Nb3Mn8Zn [P3m1] / PET-OMat-S (machine-learned potential) (remark: without LO-TO splitting) / ω_max(Γ) 334 cm⁻¹